B2 AgZn, averaged over orientations, single crystal with fully diffuse surfaces
functional: r2SCAN+SOC + a Boltzmann size-effect model
remark: not checked against measurements; its bulk resistivity comes from a calculation that missed its lab check
ρ_film (5 nm, 295 K): 13.0 μΩ·cm
ρ_film (10 nm, 295 K): 9.36 μΩ·cm
ρ_film (20 nm, 295 K): 7.38 μΩ·cm
ρ_film (50 nm, 295 K): 6.17 μΩ·cm

gas-phase dissociation SnCl4(OMe2) → SnCl4 + Me2O
functional: r2SCAN-D4//ωB97X-D3(BJ)
remark: not checked against measurements
bond dissociation energy D_0: 0.38 eV

baddeleyite-type hafnium oxide, Au substitutional on Hf, net spin 0 μB at charge +1 and 1 μB at charge 0, in a metastable form at charge 0
functional: HSE06
remark: one charge is never the lowest (negative U); the host also self-traps holes; such energies were too low in their lab check
Eem^vert (h⁺ capture, initial q = 0): 0.44 eV
vertical photoionisation energy for hole release from charge state +1: 3.01 eV

bilayer of a-Al2O3 on top of a-Si3N4, mean line of the regular Si atoms inside the amorphous Si3N4 in a stack
functional: r2SCAN ΔSCF on HSE06 geometries
remark: one small model of the interface
Si 2p binding energy relative to the valence band maximum of amorphous Si3N4, calibrated to one measured peak: 100.96 eV